Computed values

tetragonal LuGeS (P4/nmm, No. 129) / r2SCAN meta-GGA / volume per atom 20 A^3/atom
δ-Al3Ni2 (P-3m1), +0.75% shear strain between [0001] and [11-20] / HSE06 hybrid DFT / DOS within ~0.2 eV of EF 0.206 states/eV per atom / strain energy 0.235 meV/atom / shearing stress 0.758 GPa
cubic BaCa₂Mg intermetallic (Fm-3m, No. 225) / HSE06 hybrid DFT / ΔHf 0.0 eV/atom
L12 Pt₃Fe (Pm-3m, No. 221) / r2SCAN+SOC (remark: not the ground state) / theoretical band-gap energy 0.0 eV
rutile vanadium dioxide, +1.5% biaxial strain parallel to (110) / r2SCAN+SOC / DOS within ~0.2 eV of EF 0.483 states/eV per atom / max. atomic spin moment ms 1.164 μB / largest orbital moment magnitude on any atom 0.024 μB
rhombohedral NiSnO₃ (nickel stannate) (R3c, No. 161) / PET-OMat-S (machine-learned potential) (remark: not the ground state) / arithmetic mean of the Voigt and Reuss shear moduli 83.17 GPa / Hill Young's modulus EH 214.0 GPa / c11 288.4 GPa / c12 123.3 GPa / c13 111.4 GPa / c33 241.9 GPa
tetragonal Mg₃BN₃ (magnesium boron nitride) (P4/mmm, No. 123), at a pressure of 16 GPa / r2SCAN meta-GGA / lowest zone-center optical phonon frequency (negative if imaginary) 148.0 1/cm
rhombohedral ordered Zn₀.₇₅Hg₀.₂₅S₀.₅Se₀.₅ (R3m, No. 160) / Stillinger-Weber (force field) / bulk modulus 73 GPa